Relaxed structures from a DFT study of S on O's site near the interface of amorphous HfO2 on monolayer MoS2

They can include metastable forms and reference structures, such as a clean host or a free molecule. Learned potentials proposed many of the starting structures, and made any amorphous part.

A periodic cell (H8Hf46Mo16O96S32), relaxed in r2SCAN+rVV10:
198
Lattice="12.6898 0 0 0 10.9897 0 0 0 19.6023" pbc="T T T"
S 10.794 1.566 1.436
S 1.189 1.589 1.544
S 4.358 1.593 1.495
S 7.562 1.563 1.476
S 2.769 4.329 1.531
S 5.973 4.304 1.49
S 9.19 4.305 1.547
S 1.207 7.091 1.492
S 4.367 7.083 1.495
S 7.564 7.053 1.455
S 10.744 7.056 1.537
S 2.779 9.847 1.491
S 5.951 9.842 1.507
S 9.14 9.881 1.516
S 12.298 9.866 1.55
S 12.276 4.314 1.565
Mo 5.939 0.663 3.046
Mo 7.555 3.4 3.046
Mo 5.982 6.157 3.029
Mo 4.368 8.918 3.044
Mo 7.508 8.86 3.023
Mo 2.8 0.674 3.075
Mo 12.271 0.681 3.116
Mo 9.241 0.767 3.067
Mo 10.705 3.265 3.115
Mo 1.203 3.416 3.102
Mo 4.38 3.412 3.058
Mo 2.795 6.17 3.06
Mo 9.133 6.182 3.067
Mo 12.337 6.204 3.091
Mo 1.218 8.914 3.06
Mo 10.727 8.907 3.056
S 9.1 9.832 4.543
S 1.204 1.578 4.634
S 4.394 1.59 4.621
S 7.532 1.577 4.618
S 2.822 4.343 4.632
S 5.98 4.332 4.596
S 9.122 4.33 4.637
S 12.282 4.337 4.635
S 1.248 7.095 4.638
S 4.401 7.084 4.585
S 7.536 7.073 4.607
S 10.707 7.088 4.619
S 2.8 9.827 4.623
S 5.963 9.822 4.596
S 12.313 9.793 4.616
S 10.71 1.525 4.794
H 8.983 10.204 6.679
H 11.438 7.503 6.753
H 8.953 3.307 6.991
O 2.549 1.948 7.217
O 12.045 2.594 7.434
H 6.354 5.308 7.416
O 12.204 7.561 7.35
O 11.912 10.707 7.422
O 9.135 10.8 7.432
O 3.7 6.561 7.529
Hf 10.696 1.226 7.579
O 1.621 4.697 7.569
O 6.876 6.094 7.648
O 8.947 2.838 7.849
O 4.329 9.727 7.795
O 5.395 3.847 7.888
O 1.936 9.714 8
O 11.05 5.045 8.128
Hf 3.615 4.699 8.181
Hf 3.115 0.435 8.313
O 5.191 1.044 8.288
Hf 1.088 2.784 8.28
Hf 0.135 5.809 8.414
Hf -0.001 9.285 8.433
O 7.614 8.98 8.453
Hf 3.306 8.125 8.596
Hf 6.617 2.532 8.714
Hf 6.013 10.179 8.733
O 1.375 7.415 9.031
Hf 7.241 7.099 9.22
O 1.098 1.056 9.305
O 7.491 0.67 9.386
Hf 9.687 4.469 9.402
O 9.139 6.439 9.357
Hf 9.129 10.069 9.446
O 10.363 0.771 9.534
O 2.979 3.174 9.549
O 5.306 7.924 9.486
O 10.741 8.87 9.469
O 7.716 4.02 9.778
O 0.496 4.149 9.809
O 3.575 5.584 10.039
O 3.202 0.097 10.341
O 12.189 6.499 10.306
O 0.538 9.606 10.43
O 5.945 2.474 10.631
O 10.855 3.146 10.588
O 5.8 10.294 10.674
O 3.123 8.261 10.761
Hf 10.219 7.355 10.907
O 8.463 8.513 10.889
O 6.591 6.105 10.97
Hf 0.95 7.771 11.109
Hf 1.216 0.465 11.184
Hf 4.684 6.803 11.231
O 10.262 5.355 11.29
Hf 2.891 3.991 11.357
O 8.849 10.868 11.396
Hf 6.862 0.873 11.48
Hf 10.201 1.5 11.496
Hf 12.156 4.636 11.452
Hf 6.869 4.119 11.655
Hf 4.072 10.03 11.827
O 8.298 2.401 11.889
O 1.463 5.432 11.892
O 1.766 2.274 12.079
O 4.81 4.404 12.076
O 11.703 8.109 12.12
O 12.048 0.698 12.19
O 5.303 8.453 12.431
O 2.227 10.384 12.632
O 4.991 0.594 12.742
Hf 8.377 9.315 12.845
O 8.346 4.687 13.047
O 3.693 6.55 13.014
O 9.333 7.386 13.016
O 1.535 7.882 12.985
O 12.322 3.616 13.192
O 7.346 0.015 13.363
O 6.401 2.916 13.55
O 9.99 1.569 13.571
O 2.845 3.949 13.651
O 12.277 6.114 13.741
O 10.063 9.801 13.699
Hf 1.881 6.03 13.94
O 6.072 5.843 14.014
Hf 11.167 7.818 14.032
Hf 1.267 2.62 14.119
Hf 11.475 0.281 14.189
Hf 8.471 2.909 14.17
Hf 4.794 4.2 14.326
Hf 4.999 7.579 14.257
Hf 8.086 6.227 14.378
O 7.212 8.286 14.359
Hf 1.671 9.366 14.354
Hf 5.916 0.907 14.531
O 12.326 9.379 14.569
O 1.065 0.491 14.725
O 3.703 9.172 14.716
Hf 11.591 4.59 14.974
O 4.499 2.237 15.148
O 12.235 2.335 15.242
O 10.074 6.158 15.164
O 0.986 4.539 15.284
O 3.628 5.802 15.341
O 1.548 7.452 15.33
O 9.979 3.363 15.482
O 7.763 4.504 15.489
O 7.569 1.664 15.638
O 5.772 10.377 15.789
O 10.924 0.4 16.131
O 2.095 2.415 16.142
O 5.335 7.807 16.221
O 9.399 8.845 16.252
O 5.259 4.28 16.54
O 7.835 6.886 16.527
Hf 7.119 8.893 16.485
O 1.837 9.617 16.476
O 11.881 7.241 16.56
Hf 1.249 0.572 16.825
Hf 4.007 9.434 16.807
Hf 11.009 2.353 16.962
Hf 4.122 2.367 17.122
O 11.776 4.321 17.065
Hf 9.983 7.066 17.1
Hf 1.067 7.726 17.234
Hf 1.113 3.898 17.255
Hf 7.161 4.976 17.31
Hf 3.786 5.82 17.348
O 3.232 0.453 17.359
Hf 10.064 10.287 17.591
Hf 7.579 1.489 17.661
O 1.623 5.824 17.71
O 3.193 7.786 17.684
O 8 10.398 17.651
O 12.334 10.256 17.796
O 0.188 2.067 17.864
O 5.655 1.531 17.971
O 3.122 3.902 17.985
O 9.684 1.313 18.092
O 7.793 3.365 18.147
O 5.694 9.167 18.121
O 9.062 5.657 18.273
O 5.596 6.001 18.386
O 0.237 9.121 18.515
O 10.422 8.495 18.589
H 5.917 9.773 18.844
H 11.368 8.527 18.899
H 9.359 5.084 19
H 5.718 6.766 18.968

A periodic cell (H16Hf92Mo32O191S65, charge +6), relaxed in HSE06+D3(BJ):
396
Lattice="12.6898 10.9897 0 -12.6898 10.9897 0 0 0 19.6023" pbc="T T T"
S -5.216 6.993 1.55
S 4.291 6.957 1.525
S 7.492 6.972 1.507
S -9.961 9.755 1.527
S 5.89 9.751 1.517
S 9.078 9.777 1.528
S -8.391 12.486 1.543
S 4.276 12.507 1.546
S 7.468 12.494 1.535
S -6.794 15.21 1.53
S -2.024 17.961 1.523
S 1.137 17.971 1.532
S -0.436 20.746 1.508
S 1.129 1.502 1.556
S -3.613 4.233 1.591
S -0.455 4.231 1.588
S 2.701 4.232 1.576
S -2.037 6.953 1.606
S 1.112 6.965 1.579
S -6.804 9.755 1.566
S -3.642 9.77 1.582
S -0.47 9.753 1.59
S -5.202 12.484 1.557
S -2.03 12.492 1.623
S 1.084 12.54 1.615
S 10.658 12.507 1.588
S -3.594 15.214 1.575
S -0.452 15.221 1.589
S 2.694 15.227 1.582
S 5.883 15.232 1.55
S 4.29 17.994 1.556
S 2.652 9.74 1.704
Mo 5.895 6.067 3.045
Mo 7.474 8.816 3.03
Mo -2.023 19.809 3.032
Mo -0.447 0.567 3.088
Mo -2.036 3.332 3.138
Mo 1.128 3.314 3.122
Mo -6.806 6.082 3.079
Mo -3.651 6.071 3.111
Mo -0.447 6.053 3.132
Mo 2.725 6.07 3.099
Mo -8.391 8.834 3.082
Mo -5.232 8.82 3.086
Mo -2.051 8.818 3.106
Mo 1.08 8.783 3.136
Mo 4.33 8.789 3.058
Mo -9.974 11.574 3.085
Mo -6.804 11.579 3.09
Mo -3.64 11.578 3.129
Mo 2.692 11.624 3.115
Mo 5.871 11.57 3.064
Mo 9.048 11.576 3.083
Mo -8.379 14.311 3.081
Mo -5.21 14.321 3.084
Mo -2.033 14.33 3.148
Mo 4.303 14.321 3.093
Mo 7.464 14.315 3.087
Mo -3.625 17.068 3.07
Mo -0.446 17.071 3.087
Mo 2.72 17.071 3.088
Mo 1.141 19.812 3.05
Mo -0.455 11.566 3.154
Mo 1.12 14.333 3.155
S 9.06 9.7 4.546
S 1.127 1.465 4.627
S 2.749 4.234 4.636
S -5.239 7.001 4.627
S -2.065 6.981 4.643
S 4.338 6.986 4.604
S 7.469 7.003 4.584
S -9.981 9.737 4.612
S -6.811 9.744 4.631
S -3.653 9.713 4.617
S 2.73 9.726 4.614
S 5.902 9.723 4.59
S -8.386 12.486 4.623
S -5.239 12.503 4.643
S 4.311 12.492 4.632
S 7.447 12.477 4.617
S 10.636 12.456 4.64
S -6.796 15.249 4.604
S 5.887 15.245 4.618
S -3.645 15.26 4.641
S -2.049 18.001 4.591
S 1.148 17.998 4.611
S 4.307 17.995 4.616
S -0.442 20.693 4.574
S -3.655 4.24 4.652
S -0.445 4.236 4.672
S 1.151 6.958 4.667
S -0.474 9.706 4.658
S -2.062 12.481 4.688
S 1.122 12.491 4.684
S -0.456 15.28 4.674
S 2.747 15.255 4.65
H 8.981 10.201 6.619
H -3.631 10.083 6.804
H -1.349 18.447 6.873
H -1.379 7.369 6.979
H -3.681 14.229 7.035
H -3.689 3.41 7.123
O -10.177 12.878 7.13
O 2.49 12.938 7.226
O -0.57 2.571 7.273
O 11.943 10.681 7.27
O 9.188 10.831 7.316
H 6.29 16.353 7.313
O -0.495 18.524 7.311
O -5.906 6.186 7.448
O -0.514 7.453 7.392
O -0.827 10.618 7.387
O -0.66 13.499 7.407
O 3.694 6.601 7.526
O -3.565 10.753 7.49
Hf 10.773 12.201 7.508
H -6.305 16.268 7.512
O 1.648 4.706 7.576
O 6.803 6.147 7.637
O 1.599 15.68 7.6
O 3.645 17.535 7.571
Hf -1.996 12.141 7.718
O -8.333 9.728 7.788
O 4.314 9.742 7.835
O 5.316 14.836 7.779
O -10.736 9.731 7.946
O -3.713 13.729 7.864
O 8.961 13.83 7.906
O -7.237 14.825 7.871
O 1.919 9.691 7.976
O -1.66 16.037 8.12
Hf 1.125 2.775 8.23
Hf 3.673 4.723 8.168
Hf -9.531 11.437 8.289
Hf 3.072 11.416 8.314
O -7.439 11.981 8.272
O 5.163 12.064 8.251
Hf 1.044 13.775 8.321
Hf 3.59 15.682 8.257
O -1.586 4.922 8.388
O 7.551 9.043 8.384
Hf -0.01 9.23 8.441
Hf 0.007 20.274 8.365
Hf 0.173 5.768 8.53
Hf 0.115 16.793 8.455
Hf 3.307 8.132 8.64
Hf -9.406 8.157 8.563
O -5.039 8.858 8.566
Hf 6.583 13.568 8.627
Hf -6.062 13.471 8.725
Hf -6.641 10.084 8.781
Hf 5.974 10.243 8.816
O 1.347 18.439 9.013
O 1.354 7.429 9.065
Hf -5.477 6.879 9.182
Hf 7.217 7.153 9.207
O 7.505 11.678 9.235
O 1.065 1.074 9.259
Hf 9.119 10.092 9.328
O 1.095 12.036 9.318
O -3.597 17.399 9.343
O -1.977 19.848 9.343
O 3.081 3.115 9.424
O -3.54 6.375 9.401
O -5.169 11.59 9.432
O 10.467 11.722 9.414
Hf -2.975 15.442 9.444
O -7.36 7.932 9.46
O -1.946 8.779 9.459
Hf -3.547 9.991 9.539
O 7.482 15.397 9.543
Hf -3.058 4.342 9.575
O 5.3 7.998 9.571
O -2.25 11.683 9.633
O 2.903 14.208 9.6
O -4.932 14.963 9.77
O 0.389 15.154 9.811
O 0.778 4.162 9.933
O 3.598 5.562 10.015
O 3.728 16.516 10.152
O -9.515 11.147 10.308
O 3.207 11.061 10.333
O -0.494 17.521 10.33
O 0.487 20.617 10.342
O -0.449 6.449 10.421
O 0.513 9.614 10.402
O -1.518 3.133 10.522
O 5.987 13.518 10.511
O -6.698 13.444 10.641
O -9.581 8.302 10.698
O 8.441 8.539 10.744
O -6.901 10.297 10.706
O -1.838 14.112 10.695
O 3.113 8.178 10.81
O 5.852 10.512 10.773
Hf -2.471 18.357 10.813
O 6.589 6.115 10.946
Hf -2.462 7.279 10.904
O -4.135 8.51 10.991
O 8.587 13.65 11.014
O -6.17 6.175 11.084
Hf -11.543 11.453 11.139
Hf 0.934 18.825 11.099
Hf 2.791 3.941 11.223
Hf -8.023 6.977 11.234
Hf 0.973 7.809 11.153
Hf 1.233 11.43 11.198
Hf 4.675 6.754 11.291
O 8.899 10.911 11.28
Hf 10.328 12.528 11.311
O -2.41 16.368 11.258
O -2.404 5.267 11.376
Hf 7.129 12.029 11.388
Hf 2.955 15.001 11.43
Hf -0.467 4.592 11.538
O -3.795 10.853 11.465
Hf -5.781 11.847 11.494
Hf 6.882 15.129 11.536
Hf -0.536 15.65 11.529
Hf -2.437 12.455 11.608
Hf -5.79 15.102 11.629
Hf 4.12 10.058 11.842
Hf -8.662 10.167 11.822
O 1.515 5.444 11.936
O 1.473 16.448 11.869
O 1.703 2.265 12.002
O 4.835 4.493 12.045
O -4.328 13.368 11.958
O -1.018 19.208 12.039
O -1.006 8.173 12.087
O 1.773 13.274 12.084
O -0.66 0.707 12.203
O -0.584 11.646 12.311
O 4.905 15.164 12.269
O 5.345 8.447 12.429
O -7.538 8.56 12.516
O 2.174 10.204 12.521
O -10.548 10.326 12.528
Hf 8.253 9.262 12.672
O -7.714 11.663 12.746
Hf -4.262 9.326 12.912
O -3.401 18.392 12.893
O 1.534 7.8 13.045
O 4.616 11.546 13.011
O 6.9 13.381 13.048
O -4.365 15.706 13.033
O 1.568 18.913 12.977
O -4.485 4.676 13.076
O -3.357 7.359 13.075
O 3.768 17.432 13.057
O 3.804 6.572 13.212
O 7.178 10.857 13.162
O -0.392 3.55 13.316
O 9.803 12.683 13.307
O -0.394 14.666 13.31
O -5.364 10.979 13.368
O 2.856 3.877 13.478
O 9.922 9.817 13.525
O -6.24 13.935 13.52
O 2.727 15.057 13.645
O -0.411 6.122 13.73
O -2.651 12.477 13.692
O -0.45 17.205 13.664
O -2.59 9.759 13.831
Hf 1.934 5.924 13.929
Hf -1.485 7.847 13.945
Hf 1.777 17.099 13.925
Hf -1.617 18.974 13.901
Hf 1.227 13.669 14.048
Hf 1.347 2.544 14.082
Hf 4.783 4.202 14.191
O 6.054 5.886 14.232
O -6.631 5.952 14.172
Hf 11.147 11.349 14.152
Hf -4.133 13.944 14.179
Hf -7.75 7.68 14.32
Hf 5.103 7.691 14.306
Hf 1.77 9.339 14.329
Hf -1.115 11.205 14.293
Hf 8.538 14.003 14.302
Hf 4.622 15.496 14.325
Hf -4.627 6.278 14.406
O -5.511 8.323 14.399
O 7.241 8.274 14.374
Hf 5.956 11.925 14.366
Hf -4.582 17.231 14.371
Hf 1.605 20.459 14.369
Hf -6.76 11.95 14.511
O -0.453 20.575 14.521
O -0.267 9.304 14.62
O 1.287 11.406 14.626
O 3.78 9.313 14.688
O -10.982 11.543 14.677
O -9.114 9.156 14.835
Hf -1.085 4.666 15.027
O 4.826 13.553 15.009
O -2.633 17.346 15.111
O 0.968 4.523 15.228
O -8.088 13.325 15.181
Hf -1.103 15.895 15.162
O -0.245 1.8 15.331
O -2.56 6.268 15.263
O -0.318 12.976 15.28
O 0.946 15.585 15.32
O 1.362 18.544 15.339
O -2.487 3.275 15.445
O 3.49 5.308 15.423
O 1.684 7.382 15.366
O 3.497 16.936 15.394
O -2.507 14.387 15.452
O -4.757 15.509 15.514
O -4.796 4.579 15.575
O -5.086 12.715 15.608
O 7.547 12.802 15.587
O 6.002 10.287 15.699
O -6.979 10.399 15.735
O 10.262 11.534 15.888
O 9.692 8.883 16.025
O 2.241 13.544 16.027
O 2.223 2.594 16.108
O -7.442 7.843 16.322
O 4.577 7.608 16.358
O -3.399 8.911 16.365
O -1.42 11.087 16.426
O 7.871 6.946 16.48
Hf -5.696 8.971 16.511
Hf 7.61 9.005 16.463
O -0.68 17.541 16.478
O -4.89 6.955 16.561
O 1.807 9.595 16.617
O -11.079 9.704 16.605
O 5.264 15.499 16.558
Hf 4.344 9.673 16.68
Hf 1.477 11.727 16.65
Hf -11.427 11.754 16.722
O -7.233 15.271 16.722
O 3.524 11.563 16.842
O -0.794 7.319 16.877
Hf -8.833 9.528 16.863
Hf -1.509 13.273 16.901
O -0.785 4.324 17.03
Hf 4.324 13.555 16.98
Hf -1.425 2.217 17.052
Hf -2.782 7.132 17.133
Hf 1.06 7.725 17.109
Hf -8.514 13.39 17.145
Hf -2.475 18.196 17.12
Hf 1.319 4.057 17.226
O -0.829 15.137 17.2
Hf 0.845 18.747 17.21
Hf 4.098 5.72 17.262
Hf 1.213 14.951 17.253
Hf -5.346 16.052 17.333
Hf -5.574 5.091 17.361
O 8.202 10.649 17.432
O -9.416 11.502 17.357
Hf 3.749 16.99 17.406
Hf 10.333 10.324 17.509
O 12.117 11.267 17.533
Hf -5.097 12.642 17.616
Hf 7.755 12.634 17.576
Hf -2.818 10.341 17.654
O -4.807 10.531 17.665
O 2.015 6.135 17.774
O 0.399 13.019 17.816
O 1.633 16.883 17.765
O 3.014 18.904 17.758
O -1.045 19.575 17.834
O 6.055 8.971 17.924
O 5.778 12.62 17.87
O 0.53 2.398 17.97
O -2.991 12.362 18.005
O -6.982 12.561 18.035
O 3.208 14.967 17.964
O 3.244 3.942 18.077
O -7.107 9.342 18.145
O 9.797 12.488 18.203
O 7.752 14.506 18.234
O -3.383 16.653 18.163
O 9.035 8.512 18.335
O -4.833 14.443 18.282
O -3.657 5.798 18.378
O 5.833 6.213 18.366
H 5.97 7.178 18.405
O 5.568 17.095 18.501
O -2.322 8.64 18.663
O 3.584 9.317 18.695
H 6.233 9.486 18.72
H -6.874 10.11 18.675
H -2.973 15.964 18.689
O 1.738 10.963 18.881
H -3.328 5.099 18.952
H -6.976 6.89 19.038
H 8.716 8.306 19.214
S 2.196 9.6 19.154
H -2.103 8.385 19.568

A periodic cell (H16Hf92Mo32O191S65, charge +5, net moment 1 μB), relaxed in HSE06+D3(BJ):
396
Lattice="12.6898 10.9897 0 -12.6898 10.9897 0 0 0 19.6023" pbc="T T T"
S -5.029 7.042 1.546
S 7.657 7.03 1.518
S -9.761 9.81 1.529
S 9.262 9.829 1.509
S -5.025 12.538 1.544
S 7.64 12.546 1.542
S -6.618 15.282 1.549
S -1.834 18.006 1.5
S 1.34 18.017 1.528
S -0.233 20.797 1.487
S 1.331 1.569 1.552
S -3.421 4.287 1.581
S -0.245 4.303 1.593
S 2.906 4.311 1.607
S -1.826 7.012 1.604
S 1.342 7.045 1.626
S 4.476 7.055 1.592
S -6.614 9.808 1.564
S -3.431 9.815 1.562
S -0.242 9.791 1.617
S 6.048 9.805 1.565
S -1.826 12.536 1.601
S 1.326 12.55 1.631
S 4.459 12.543 1.602
S -8.204 12.552 1.556
S 10.85 12.567 1.565
S -3.41 15.262 1.556
S -0.243 15.259 1.574
S 2.903 15.27 1.601
S 6.067 15.28 1.569
S 4.485 18.049 1.575
S 2.916 9.828 1.712
Mo 7.67 8.872 3.041
Mo -1.826 19.861 3.006
Mo 1.335 19.864 3.042
Mo -0.256 0.622 3.067
Mo -1.839 3.388 3.125
Mo 1.326 3.374 3.131
Mo -6.608 6.136 3.092
Mo -3.454 6.126 3.1
Mo -0.244 6.119 3.146
Mo 6.088 6.129 3.081
Mo -8.196 8.89 3.09
Mo -5.032 8.874 3.076
Mo -1.845 8.87 3.108
Mo -9.785 11.628 3.088
Mo -6.614 11.632 3.09
Mo -3.447 11.631 3.102
Mo 6.072 11.629 3.106
Mo 9.244 11.632 3.065
Mo -8.185 14.368 3.106
Mo -5.021 14.374 3.075
Mo -1.841 14.376 3.125
Mo 4.499 14.375 3.129
Mo 7.663 14.37 3.09
Mo -3.435 17.118 3.052
Mo -0.254 17.117 3.069
Mo 2.913 17.122 3.101
Mo 2.928 6.13 3.153
Mo 1.326 8.866 3.174
Mo 4.516 8.869 3.151
Mo -0.261 11.618 3.152
Mo 2.901 11.655 3.192
Mo 1.32 14.376 3.155
S 9.276 9.757 4.529
S 1.303 1.513 4.618
S -3.45 4.297 4.644
S -1.877 7.036 4.636
S -5.033 7.06 4.626
S 7.685 7.057 4.594
S -9.796 9.789 4.612
S -6.608 9.798 4.63
S -3.453 9.775 4.6
S 6.131 9.788 4.641
S -8.197 12.532 4.635
S 7.668 12.539 4.625
S 10.825 12.506 4.62
S -5.039 12.554 4.628
S -6.589 15.294 4.621
S -3.447 15.309 4.622
S 6.097 15.303 4.635
S -1.858 18.052 4.561
S 1.326 18.051 4.607
S 4.501 18.051 4.629
S -0.252 20.748 4.555
S -0.257 4.29 4.673
S 2.941 4.278 4.671
S 1.342 7.025 4.701
S 4.542 7.032 4.665
S -0.274 9.769 4.665
S 2.927 9.789 4.71
S -1.884 12.533 4.668
S 1.289 12.55 4.697
S 4.522 12.558 4.686
S -0.272 15.326 4.656
S 2.929 15.31 4.669
H 9.02 10.195 6.607
H -3.625 10.09 6.795
H -1.324 18.451 6.823
H -1.386 7.364 6.941
H -3.69 14.227 7.019
H -3.691 3.407 7.117
O -10.178 12.87 7.136
O 2.506 12.97 7.237
O -0.585 2.57 7.28
O 11.912 10.669 7.262
O 9.162 10.838 7.307
H 6.279 16.36 7.289
O -0.492 18.523 7.301
O -5.92 6.192 7.434
O -0.534 7.445 7.382
O -0.867 10.61 7.374
O -0.675 13.499 7.415
O 3.672 6.584 7.513
O -3.598 10.759 7.485
Hf 10.757 12.199 7.508
H -6.324 16.259 7.487
O 1.624 4.691 7.561
O 6.793 6.132 7.613
O 1.578 15.682 7.591
O 3.631 17.527 7.559
Hf -2.016 12.144 7.711
O -8.35 9.715 7.787
O 4.296 9.734 7.816
O 5.302 14.833 7.767
O -10.754 9.718 7.94
O -3.724 13.732 7.851
O 8.948 13.827 7.899
O -7.258 14.811 7.862
O 1.895 9.686 7.952
Hf 3.646 4.706 8.145
O -1.679 16.035 8.107
Hf 1.112 2.762 8.233
O 5.153 12.057 8.222
Hf 3.571 15.671 8.238
Hf -9.547 11.423 8.289
Hf 3.058 11.41 8.288
O -7.458 11.968 8.271
Hf 1.033 13.78 8.318
O -1.622 4.921 8.371
O 7.54 9.032 8.367
Hf -0.033 9.225 8.415
Hf 0.094 16.79 8.447
Hf -0.01 20.271 8.36
Hf 0.145 5.753 8.512
Hf 3.281 8.125 8.613
O -5.059 8.848 8.565
Hf 6.567 13.561 8.613
Hf 3.266 19.132 8.56
Hf -6.086 13.46 8.72
Hf -6.66 10.072 8.78
Hf 5.964 10.238 8.779
O 1.329 7.419 9.04
O 1.332 18.426 9.015
Hf -5.5 6.869 9.178
Hf 7.195 7.143 9.184
O 7.488 11.674 9.219
O 1.035 1.052 9.251
Hf 9.096 10.087 9.321
O 1.077 12.025 9.284
O -3.618 17.391 9.328
O -2 19.841 9.334
O 3.056 3.097 9.417
O -3.565 6.372 9.403
O -5.19 11.581 9.432
O 10.449 11.713 9.412
Hf -2.997 15.436 9.427
O -7.381 7.923 9.459
O 5.279 7.978 9.536
O -1.968 8.773 9.454
Hf -3.566 9.984 9.533
O 7.457 15.391 9.533
Hf -3.083 4.342 9.568
O -2.275 11.681 9.623
O 2.882 14.213 9.597
O -4.951 14.948 9.761
O 0.371 15.151 9.807
O 0.736 4.148 9.906
O 3.572 5.54 9.998
O 3.702 16.518 10.138
O -9.542 11.14 10.308
O 3.197 11.068 10.298
O -0.523 17.515 10.319
O 0.462 20.602 10.34
O -0.475 6.44 10.405
O 0.484 9.617 10.376
O -1.554 3.124 10.513
O 5.957 13.507 10.493
O -6.722 13.433 10.634
O 8.415 8.53 10.733
O -6.927 10.289 10.705
O 5.841 10.492 10.737
O -1.862 14.109 10.676
O 3.087 19.285 10.697
O 3.094 8.174 10.772
Hf -2.5 18.35 10.802
O 6.566 6.097 10.921
Hf -2.484 7.276 10.91
O -4.158 8.507 10.989
O 8.55 13.636 11.008
O -6.196 6.165 11.08
Hf 0.937 7.812 11.119
Hf -11.574 11.439 11.135
Hf 0.91 18.809 11.095
Hf 2.785 3.923 11.218
Hf 1.209 11.441 11.167
O -2.44 16.361 11.248
Hf 4.642 17.957 11.234
Hf 4.653 6.746 11.256
O 8.866 10.903 11.272
Hf 10.293 12.521 11.307
O -2.426 5.26 11.37
Hf 7.09 12.019 11.384
Hf 2.924 15.007 11.422
Hf -0.491 4.581 11.522
O -3.815 10.847 11.462
Hf -5.804 11.837 11.493
Hf 6.848 15.115 11.524
Hf -0.567 15.642 11.523
Hf -2.464 12.454 11.594
Hf -5.809 15.092 11.62
Hf 4.113 10.052 11.804
Hf -8.689 10.157 11.821
O 1.492 5.407 11.913
O -4.355 13.363 11.948
O 1.438 16.452 11.865
O 1.669 2.253 11.988
O 4.812 4.463 12.029
O -1.048 19.194 12.033
O -1.03 8.16 12.089
O 1.739 13.281 12.06
O -0.693 0.693 12.199
O -0.615 11.644 12.281
O 4.872 15.156 12.261
O 5.34 8.435 12.38
O -7.569 8.551 12.518
O 2.165 10.212 12.456
O -10.576 10.317 12.527
Hf 8.215 9.247 12.666
O -7.739 11.65 12.748
Hf -4.281 9.317 12.913
O 4.619 11.554 12.95
O -3.439 18.38 12.885
O 1.512 7.781 12.992
O 6.864 13.372 13.039
O -4.389 15.695 13.033
O 3.728 17.426 13.047
O 1.532 18.907 12.979
O -4.518 4.661 13.056
O -3.377 7.354 13.067
O 3.782 6.558 13.167
O 7.152 10.845 13.162
O -0.432 3.528 13.296
O 9.767 12.67 13.301
O -0.432 14.654 13.3
O -5.387 10.972 13.366
O 2.835 3.849 13.463
O 9.888 9.801 13.517
O -6.262 13.915 13.516
O 2.693 15.049 13.638
O -0.441 6.102 13.702
O -2.678 12.473 13.676
O -0.487 17.196 13.663
O -2.618 9.746 13.846
Hf 1.916 5.909 13.893
Hf 1.741 17.089 13.924
Hf -1.654 18.961 13.891
Hf -1.5 7.829 13.965
Hf 1.194 13.654 14.036
Hf 1.309 2.532 14.068
Hf 11.106 11.336 14.149
Hf 4.759 4.184 14.178
O -6.675 5.94 14.156
O 6.024 5.867 14.193
Hf 1.758 9.352 14.248
Hf -4.16 13.935 14.177
Hf -7.786 7.668 14.32
Hf 5.08 7.685 14.265
Hf -1.139 11.202 14.27
Hf 8.492 13.987 14.293
Hf 4.588 15.476 14.323
Hf -4.667 6.262 14.377
O -5.541 8.31 14.391
O 7.197 8.268 14.368
Hf 5.914 11.896 14.366
Hf -4.623 17.225 14.371
Hf 1.568 20.449 14.37
O -0.27 9.318 14.544
Hf -6.781 11.938 14.513
O -0.493 20.56 14.521
O 3.78 9.318 14.599
O 1.265 11.443 14.554
O -11.029 11.531 14.672
O -9.15 9.147 14.841
Hf -1.125 4.647 14.998
O 4.781 13.524 15.007
O -2.677 17.346 15.11
O 0.933 4.508 15.197
O -2.636 6.205 15.216
O -8.116 13.31 15.177
Hf -1.144 15.893 15.168
O -0.289 1.794 15.32
O 1.758 7.391 15.29
O -0.356 12.958 15.279
O 0.906 15.578 15.313
O 1.324 18.533 15.341
O -2.531 3.261 15.436
O 3.46 5.29 15.39
O -2.54 14.378 15.448
O 3.463 16.929 15.384
O -4.859 4.558 15.549
O -4.8 15.5 15.512
O -5.104 12.698 15.61
O 7.501 12.782 15.578
O 5.918 10.281 15.709
O -6.999 10.383 15.733
O 10.208 11.527 15.878
O 9.601 8.887 16.039
O 2.203 13.533 16.015
O 2.183 2.581 16.095
O 4.573 7.587 16.299
O -7.473 7.829 16.322
O -3.442 8.898 16.373
O 1.812 9.61 16.396
O -1.454 11.061 16.412
O -4.913 6.936 16.538
O 7.802 6.936 16.475
Hf -5.727 8.959 16.517
Hf 7.501 8.999 16.496
O 5.225 15.489 16.541
O -0.734 17.545 16.478
O -0.845 7.349 16.564
Hf 4.194 9.629 16.649
O -11.12 9.695 16.606
Hf 1.429 11.704 16.623
Hf -11.474 11.747 16.717
O -7.286 15.275 16.71
Hf -8.869 9.52 16.868
O 3.469 11.555 16.914
Hf -1.537 13.261 16.902
Hf -1.474 2.205 17.041
O -0.832 4.333 17.008
Hf 1.003 7.734 16.982
Hf 4.278 13.542 16.983
Hf -2.805 7.108 17.07
Hf -8.556 13.39 17.136
Hf -2.541 18.204 17.116
Hf 1.268 4.054 17.2
Hf 4.035 5.727 17.232
Hf 1.176 14.937 17.245
O -0.868 15.133 17.191
Hf 0.794 18.74 17.208
Hf -5.604 5.08 17.343
Hf -5.399 16.043 17.33
O 8.13 10.64 17.441
O -9.456 11.497 17.351
Hf 3.71 16.983 17.397
Hf 10.266 10.32 17.508
O 12.066 11.255 17.511
Hf -5.118 12.62 17.62
Hf 7.711 12.63 17.572
O 1.905 6.12 17.681
Hf -2.823 10.315 17.667
O -4.821 10.505 17.688
O 0.365 13.021 17.804
O 1.591 16.879 17.753
O 2.976 18.896 17.755
O -1.112 19.576 17.832
O 5.904 9 17.947
O 5.746 12.659 17.89
O 0.473 2.393 17.953
O -3.007 12.337 18.009
O -7.013 12.558 18.007
O 3.167 14.965 17.953
O 3.19 3.951 18.056
O -7.144 9.335 18.145
O 9.756 12.461 18.198
O 7.761 14.509 18.207
O -3.439 16.655 18.157
O 8.945 8.496 18.342
O -4.863 14.429 18.263
O -3.663 5.803 18.352
O 5.763 6.195 18.363
H 5.884 7.158 18.447
O 3.198 8.973 18.494
O 5.532 17.058 18.49
O -2.194 8.583 18.587
H 6.082 9.522 18.74
H -6.905 10.09 18.691
O 1.414 10.744 18.677
H -3.034 15.978 18.703
H -3.335 5.108 18.935
S 1.812 9.347 19.006
H -7.031 6.797 19.105
H 8.641 8.26 19.221
H -2.003 8.315 19.496
